AlSiTe in R-3m, temperature: 300 K
functional: r²SCAN+rVV10
lattice thermal conductivity (k_L): 22 W m⁻¹ K⁻¹
monoisotopic lattice thermal conductivity: 24 W m⁻¹ K⁻¹
lattice thermal conductivity κ_L for 100 nm grains: 10 W m⁻¹ K⁻¹
lattice thermal diffusivity α_L: 16 mm²/s
volumetric heat capacity at constant volume: 1.34 MJ/(m³ K)
anharmonic phonon line width in % of frequency (heat-capacity-weighted average): 0.48